{"formula": "trigonal MgI₂(0001) on hexagonal WSe₂(0001)", "xc": "r²SCAN+rVV10 with HSE06 band edges", "band offset VBM(film) − VBM(substrate) [eV]": -1.74, "band offset CBM(film) − CBM(substrate) [eV]": 0.984}
{"formula": "hexagonal Ti(0001)/cubic C(100) interface, coincidence cell 4", "xc": "r²SCAN+rVV10", "remark": "this method failed a lab check: work of separation", "W_sep [J/m²]": 5.87}
{"formula": "cubic TbHg(100)/cubic NaCl(100) interface", "xc": "r²SCAN+rVV10", "shortest interatomic distance across the interface [Å]": 2.88, "dipole potential step across the interface [eV]": 1.65}
{"formula": "bct In(110)/monoclinic ScNbO₄(110) interface, coincidence cell 2", "xc": "r²SCAN+rVV10", "shortest interatomic distance across the interface [Å]": 2.30, "dipole potential step across the interface [eV]": 0.340}
{"formula": "hexagonal Nb₄AlC₃(0001)/cubic ZnS(110) interface", "xc": "r²SCAN+rVV10", "remark": "this method failed a lab check: work of separation", "W_sep [J/m²]": 2.31}
{"formula": "P63mc ZnO(10-10) on I41/a SrAu2O4(100)", "xc": "r²SCAN+rVV10", "W_sep [J/m²]": 1.53, "shortest interatomic distance across the interface [Å]": 1.93, "dipole potential step across the interface [eV]": -0.105}
{"formula": "HgGe₂O₅", "sg": "#15", "xc": "r²SCAN", "net magnetization [μB per atom]": 0.00}
{"formula": "B1 ErAs(100)/cubic ZnS(110) interface", "xc": "r²SCAN+rVV10", "remark": "this method failed a lab check: work of separation", "W_sep [J/m²]": 0.544}